First-principles data

1. TlAuI2Br6 (P-1): r2SCAN+rVV10 mean Bader charge (Tl) 0.70 e, mean Bader charge (Au) 0.54 e, mean Bader charge (I) 0.22 e, mean Bader charge (Br) -0.28 e
2. Sc$_{6}$Sn$_{2}$B (#225): DFT-r2SCAN mean Bader charge (Sc) 1.26 e, mean Bader charge (Sn) -2.30 e, mean Bader charge (B) -2.51 e
3. BiSc$_{3}$Te$_{2}$ (#139): r2SCAN+rVV10 mean Bader charge (Bi) -1.62 e, mean Bader charge (Sc) 1.53 e, mean Bader charge (Te) -1.48 e
4. Ti$_{10}$Ge$_{3}$Sb$_{3}$ (#189): DFT-r2SCAN mean Bader charge (Ti) 1.04 e, mean Bader charge (Ge) -1.75 e, mean Bader charge (Sb) -1.72 e